First-principles data

GGA-PBEsol predicts that Cl₃K₂Na in P3̄m1, trigonal (+1.5% biaxial strain in the (0001) plane) has a static ε_r of 6.

r²SCAN gives hcp Al in P63/mmc an average DOS within approximately ±0.2 eV of the Fermi level of 0.381 states/eV per atom and a mean magnitude of the group velocity on the Fermi surface of 15.35 10⁵ m/s.